Formula & Symmetry & Theory & Lowest plasmon energy (best-conducting or mean polarization) [eV] \\
\hline
rock-salt InSb & - & r2SCAN+rVV10, for the best-conducting or the mean polarisation & 13.66 \\
Sr$_{2}$GeSiC$_{6}$ & P-6m2, hexagonal & r2SCAN, for the best-conducting or the mean polarisation & 8.26 \\